Computed values

Crystal & Case & Theory & Remark & Result \\
\hline
clean Si(001)-2×1, strained by +1.5% in its plane & reaction SiH2Cl2(g) → SiHCl2* + H* (dissociative adsorption) at the two atoms of one dimer (bare Si and bare Si), 2.44 nm² cell & HSE06-D3(BJ)//r²SCAN+rVV10 & not checked against measurements & E$_{ads}$ before reaction (negative = bound) -0.52 eV; overall reaction energy, from the separated reactants to the product -2.52 eV \\
a-SiO$_{2}$ surface with OH coverage of 4.1 nm⁻² & etch step (*O)2SiF2 + CH2F2(g) → (*O)SiF3 + *OCH2F (CH2F2 breaking the Si-O back bond; once the site has reacted with 1 HF), central Si with r(Si–F) = 1.57, 1.58 Å and r(Si–O) = 1.60, 1.61 Å before reaction, scissile bond 1.61 Å, A$_{cell}$ = 1.45 nm² & rev-vdW-DF2//r²SCAN+rVV10 & not checked against measurements; one patch of a glass that a learned potential made; one site of one small amorphous model; the surface is metastable, as it has a lower form & adsorption energy E$_{ads}$ before reaction (negative = exothermic) -0.45 eV; energy of the product state with respect to the non-interacting reactants -0.41 eV; relative energy of the product at the best site found (separated reactants as zero) -0.52 eV \\